Simulation summary

* Cs$_2$Li$_2$HfPo$_4$ (C222): r2SCAN+rVV10 average atomic basin volume of cesium from Bader analysis 41.4 Å3, average atomic basin volume of lithium from Bader analysis 4.2 Å3, average atomic basin volume of hafnium from Bader analysis 19.0 Å3, average atomic basin volume of polonium from Bader analysis 60.6 Å3
* MgPt$_6$Ge (P4/mmm): r2SCAN average atomic basin volume of magnesium from Bader analysis 4.9 Å3, average atomic basin volume of platinum from Bader analysis 17.4 Å3, average atomic basin volume of germanium from Bader analysis 11.9 Å3